Task: estimate the r2SCAN molecular dynamics result for the recoil ejection of F from the surface of hydrogen-terminated silicon (100)-(2×1) with singly capped dimer atoms and 0.8 × 10¹⁴ cm⁻² of fluorine in place of hydrogen (outermost F coordinated to 1 Si of the surface, kicked straight out along the normal, lateral cell area 1.18 nm², 0 K) (remark: this method missed its lab check on differences between elements' cohesive energies).
Answer: recoil ejection threshold 6.64 eV and threshold recoil energy as a multiple of the removal energy without relaxation 1.14

Task: estimate the transition-state theory on r2SCAN+rVV10 result for the reaction [C2H3O2]* + HfCpCl3 → Cl* + [C2H3O2]Hf(C5H5)Cl2 (HfCpCl3 = trichloro(cyclopentadienyl)hafnium) at a full inhibitor layer of acetic acid (bound by AcOH + OH* → C2H3O2* + H2O; 3.4 per nm²), less one molecule per cell, on a-SiO2 with an OH site density of 4.1 sites/nm² (at a gas pressure of 10 Pa, in a 1.45 nm² simulation cell) (remark: not checked against measurements; an unconfirmed saddle; one patch of a glass that a learned potential made; the slab has a lower form; with estimated vibrations).
Answer: log10 of the attempt frequency for reaction from the adsorbed state in s⁻¹ at 250 °C 13.1 and log10 of the rate constant from the adsorbed state in s⁻¹ at 250 °C 2.5

Q: What does RPBE//r2SCAN+rVV10 give for the etch step *RuO2Cl + *Cl → RuO2Cl2(g) (the Ru is an adatom, and takes Cl from the terrace) on Ru(0001) with 4.0 Cl per nm² on its terrace (1.01 nm² cell) (remark: not checked against measurements)?
A: The ΔE to the separated products is 3.45 eV, the ΔE to the adsorbed final state, prior to desorption is 0.45 eV and the energy change on desorption of the gaseous product is 3.00 eV.

Task: estimate the PBEsol on rescaled RPBE geometries result for C trapped at a vacancy in Ni [Fm-3m] (ferromagnetic state, C–Ni coordination number 6) (remark: not checked against measurements).
Answer: ZPE-uncorrected E_bind(C_i–vacancy) with attraction taken as positive 0.12 eV and vacancy trapping energy of interstitial carbon (ZPE from RPBE, positive if trapping is favorable) 0.12 eV

Q: What does harmonic transition-state theory on RPBE//rev-vdW-DF2 give for the reaction Ir(acac)3* → Ir(CH3C(O)CC(CH3)O)(acac)2* + H* on Ir(211) (acac: acetylacetonate)?
A: The log10 of the forward rate constant in s⁻¹ at 200 °C is -4.7, the log10 of the forward rate constant in s⁻¹ at 300 °C is -1.8, the log10 of the forward rate constant in s⁻¹ at 400 °C is 0.3, the log10 of the backward rate constant in site⁻¹ s⁻¹ at 300 °C and unit coverages is -6.4 and the log10 of the reactive sticking probability at 300 °C is -20.4.

Task: estimate the scalar-relativistic ωB97M-V result for the isolated neutral Zr–Te diatomic system (most stable electronic state found, E = 0 for the dissociated atoms) (remark: not checked against measurements).
Answer: interatomic potential at 0.35 Å 8219.4 eV, interatomic potential at 0.4 Å 5636.4 eV, interatomic potential at 0.45 Å 4029.0 eV, interatomic potential at 0.5 Å 2991.9 eV, interatomic potential at 0.6 Å 1731.9 eV and interatomic potential at 0.7 Å 1019.6 eV

Q: What does HSE06 hybrid DFT give for a niobium atom occupying a zirconium lattice site in monoclinic ZrO2 (most stable geometry for each charge state) (remark: the supercell may bias an open shell's anisotropy; not checked against measurements)?
A: The rate of change of the formation energy with equibiaxial tensile strain in (001), charge -1, Fermi level at the top of the valence band is -55 meV/% and the dE^f/dε under [100] uniaxial tension, charge state -1, EF = EV is -47 meV/%.

Q: What does TASK on r2SCAN+rVV10 geometries give for the HfN/AlN/HfN stack in short circuit ((0001)-oriented wurtzite film, Hf-terminated (111) electrodes) (8 cation monolayers, single-domain state, abrupt contacts to rs-HfN strained onto the film) (remark: the same calculation in r2SCAN+rVV10 missed its lab check; includes any change in the interface's bonding)?
A: The electron barrier change ΔΦn upon polarization switching (away from the electrode minus toward it) is -1.73 eV.

Q: What does r2SCAN+rVV10 give for the reaction Si-CH3 + NH3 → Si-NH2 + CH4 of one molecule with one Si-CH3 bond in amorphous carbon-doped silicon oxide (SiCOH) with a methyl/Si molar ratio of unity (represented by Si22C22O33H66) (transition state of attack on Si (linked to 3 O, 1 C) with C leaving (linked to 3 H, 1 Si, at 110°/111°/112° to the bond), for one representative linkage of 1.85 Å) (remark: the glass is a bond-switching model)?
A: The attacked-Si Bader charge is 3.18 e, the q_Bader(leaving C) is -0.48 e, the Bader charge on the N atom of the molecule is -1.51 e and the Bader charge of the transferred hydrogen is 0.37 e.

Q: What does ωB97M-V//ωB97X-D3(BJ) give for Cl⁺ fragment ion production via e⁻ + GeHCl → GeH + Cl⁺ + 2e⁻ in the gas phase (remark: not checked against measurements)?
A: The thermochemical onset at 0 K is 17.02 eV.

Q: What does ωB97M-V/SMD//B3LYP-D4 give for the NH3-assisted Si(OH)3-NHSiH3 + H2O reaction (aqueous Si–N cleavage, silicon nitride cluster model) (with 3 extra explicit water molecules and 1 M etchant, via an associative route) (remark: this method missed its lab check)?
A: The electronic energy ΔE of the prereaction complex referenced to the free reactants is -50.0 kJ/mol, the Eel(TS1, Si-O formation) − Eel(separated reactants) is -13.0 kJ/mol, the first-intermediate (adduct) electronic energy relative to the free reactants is -19.0 kJ/mol, the electronic energy of the second transition state (hydrogen transfer) with respect to the isolated reactants is -14.3 kJ/mol, the electronic energy change on forming the second intermediate (an adduct) from the isolated reactants is -41.1 kJ/mol and the electronic energy of TS3 (H transfer) relative to the separated reactants is -11.0 kJ/mol.

Task: estimate the GGA-PBEsol result for bismuth-doped TiO2 anatase (2 Bi in place of titanium and 1 vacant oxygen site in 12 formula units) (most stable configuration found, fully relaxed cell, P1 symmetry, ideal anatase axes with a ≤ b) (remark: the same calculation in r2SCAN+rVV10 missed its lab check; the anatase cell is partly reconstructed).
Answer: wavenumber of the soft transverse optical phonon polarised along a 256 1/cm, soft-mode wavenumber along b 286 1/cm, soft phonon frequency for polarization along c 291 1/cm, soft-mode fraction of the ionic dielectric constant along a 0.09, ratio of the soft-mode dielectric strength to the ionic permittivity along b 0.12 and relative contribution of the soft mode to the lattice dielectric constant along c 0.11

Task: estimate the GGA-PBEsol result for AlN (wurtzite), Sr content 25% and Hf content 25% of cation sites (zero pressure, one Al24Sr12Hf12N48 SQS).
Answer: ε⊥(0) relative to c at fixed strain 12.93 and κ33 (static, fixed strain) 16.01

Task: estimate the LDA + Kubo-Greenwood on PBEsol geometries result for randomly placed N vacancies in W2N [I4_1/amd] (9% of N sites, equivalent to 3.1 per 100 total lattice sites, no thermal vibrations, isotropic average) (remark: not checked against measurements).
Answer: residual resistivity ρ0 44.4 μΩ cm and specific residual resistivity of the defects ρ0/c 14 μΩ cm per % of sites

Q: What does rev-vdW-DF2//r2SCAN+rVV10 give for the reaction Mo(NtBu)2(NMe2)2 → Mo(NtBu)2(NMe2)* + NMe2* (Mo(NtBu)2(NMe2)2 = bis(tert-butylimido)bis(dimethylamido)molybdenum) at a full inhibitor layer of acetic acid (bound by AcOH → C2H3O2* + ½ H2; 5.6 per nm²), less one molecule per cell, on bare (100) face of TiN (1.78 nm² periodic slab model) (remark: not checked against measurements)?
A: The reaction energy from the separated reactants to the adsorbed products is 0.41 eV.

Q: What does r2SCAN-D4//ωB97X-D3(BJ) give for gaseous BMe2(PH3) (name: dimethyl(phosphine)boron) (remark: not checked against measurements)?
A: The IE_v is 6.17 eV, the adiabatic ionisation potential (AIP) is 5.71 eV, the adiabatic electron affinity (AEA) is 0.32 eV and the vertical photodetachment energy of the anion is 2.07 eV.

Q: What does scalar-relativistic r2SCAN give for the isolated neutral Sn–Hf diatomic system (positive sign corresponds to δ+ on Hf, lowest electronic state obtained)?
A: The electric dipole moment at an internuclear distance of 0.9 Å is 4.54 D, the electric dipole moment at an internuclear distance of 1 Å is 6.20 D, the electric dipole moment at an internuclear distance of 1.1 Å is 6.22 D, the electric dipole moment at an internuclear distance of 1.2 Å is 5.97 D, the electric dipole moment at an internuclear distance of 1.3 Å is 3.55 D and the electric dipole moment at an internuclear distance of 1.4 Å is 3.36 D.

Task: estimate the r2SCAN meta-GGA result for N occupying the oxygen site in amorphous 2:1:3 In-Ga-Zn oxide (averaged over sites, EF = CBM, ½N2 and ½O2 references) (remark: a learned potential made the glass; not checked against measurements, and a related check on crystals missed; a single hole may be bound too weakly).
Answer: E^f (q = 0) 4.60 eV

Q: What does optB88-vdW//rev-vdW-DF2 give for the W(110) surface reaction cyclo[CH2CH2CHCHCH]* → HCp* + H* (HCp = cyclopentadiene) (remark: the same calculation in rev-vdW-DF2 missed its lab check)?
A: The activation energy (Ea) relative to the adsorbed reactant state is 0.19 eV.

Q: What does scalar-relativistic r2SCAN give for an isolated pair of neutral Na and Ag atoms (lowest electronic state found)?
A: The highest occupied one-electron energy level at an internuclear separation of 1.1 Å is -3.31 eV, the highest occupied one-electron energy level at an internuclear separation of 1.2 Å is -3.54 eV, the highest occupied one-electron energy level at an internuclear separation of 1.3 Å is -3.82 eV, the highest occupied one-electron energy level at an internuclear separation of 1.4 Å is -4.05 eV, the highest occupied one-electron energy level at an internuclear separation of 1.5 Å is -4.20 eV and the highest occupied one-electron energy level at an internuclear separation of 1.6 Å is -4.29 eV.

Q: What does LAK on r2SCAN geometries give for an O atom (bonded to 2 In and 1 Ga; 3.05 Å from the defect) at interstitial H (charge -1; as H on metal; nearest metals In at 1.7 Å, In at 3.1 Å, In at 3.3 Å, Ga at 3.6 Å and Zn at 3.7 Å) in a-InGaZnO (In:Ga:Zn = 3:1:2) (remark: such values missed their lab check; a learned potential made the glass; usually not the lowest form at this charge)?
A: The ¹⁷O QCC (C_Q) is 4.76 MHz.

Q: What does transition-state theory on rev-vdW-DF2//r2SCAN+rVV10 give for the reaction Hf(NMe2)4 → C8H23HfN4* + H* (by C-H scission; Hf(NMe2)4 = tetrakis(dimethylamido)hafnium) on bare (110) face of NiAl (at a gas pressure of 10 Pa, in a 0.92 nm² simulation cell) (remark: this method missed its lab check on sticking probabilities; assumes that the H is carried off; crowded by its periodic images; with estimated vibrations)?
A: The log10(r_net / s⁻¹) per site at 150 °C, competing reactions neglected is 2.8, the log10(r_net / s⁻¹) per site at 250 °C, competing reactions neglected is 3.9, the log10(r_net / s⁻¹) per site at 350 °C, competing reactions neglected is 2.8 and the log10(r_net / s⁻¹) per site at 450 °C, competing reactions neglected is 1.6.

Task: estimate the HSE06 hybrid DFT result for a vacant carbon site in zinc-blende SiC (most stable geometry for each charge state) (remark: not checked against measurements).
Answer: lowest of the three principal elastic dipole components, charge +1, Fermi level pinned to the VBM (positive = lattice dilation) -5.7 eV, intermediate principal value of the elastic dipole tensor (positive = expansive) for charge state +1, Fermi level at the VBM -5.7 eV and elastic dipole tensor, max. principal value (q = +1, EF at VBM, > 0 for expansion) 5.3 eV

Task: estimate the r2SCAN + Landauer transport result for the Σ85 (13 1 0)[001] symmetric tilt grain boundary in bcc Mo (remark: this method missed its lab check; may not be converged).
Answer: specific resistance 0.286 fΩ m², average electron reflection coefficient 26.1 % and Landauer conductance per unit cross-sectional area 0.9132 ×10¹⁵ S/m²